DFT results

- rhombohedral Sb$_2$Te$_3$(0001) with a β-W(111) overlayer: r2SCAN+rVV10 (remark: this method failed a lab check: work of separation) work of separation 2.95 J/m²
- tetragonal Na$_2$HgO$_2$(001) with a rhombohedral MgAl$_2$Se$_4$(0001) overlayer: r2SCAN+rVV10 work of separation 0.25 J/m², shortest distance across 3.03 Å, interface dipole 0.35 eV